Compound, Case, Functional, Remark, Binding energy E_b of the silicon 2p3/2 level with respect to the vacuum level of the surface without adsorbates (calibrated to one measured line) [eV], Binding energy offset of the silicon 2p3/2 photoemission peak from the substrate's own peak [eV]
"NH2/H-terminated Si(100)-(2×1) (one of each per dimer, all NH2 on the same side of the dimer row)", "surface Si atom (bonded to 3 Si, and to Si of the adsorbate; 1.7 Å below the adsorbate-free surface's top heavy atom) beside reacted Si2H6 (split into H5NSi (with NH2 from the slab, with no bond to the surface) and SiH3 (on Si)), coverage 0.85 per nm²", PBEsol ΔSCF on r²SCAN+rVV10 geometries, "its lab check passed, but had no case like this; other products may be lower", 103.54, 0.15
"(100)-oriented Si0.5Ge0.5 with a bare surface (tilted dimers, p(2×2) superstructure)", "Si atom (bonded to 3 Cl and Si, and to Ge of the surface) of intact adsorbed Si2Cl6, coverage 0.82 per nm²", HSE06 ΔSCF on r²SCAN+rVV10 geometries, "its lab check passed, but had no case like this; one random arrangement of the alloy; at best metastable, as a reacted form is lower", 106.80, 2.58
β-Si3N4(0001) with 6.0 NH2 and 6.0 NH per nm², "Si atom (in C4H13N2Si; bonded to H and 2 N, and to N of the surface) of the adsorbed product of the step N-SiH2(NEt2)* + NH2 → N-SiH(NH2)(NEt2)* + H (earlier: SiH2(NEt2)2 binds at N-H and loses NEt2 as HNEt2), coverage 0.67 per nm²", PBEsol ΔSCF on r²SCAN+rVV10 geometries, "its lab check passed, but had no case like this; the product may have lower forms", 105.00, 0.45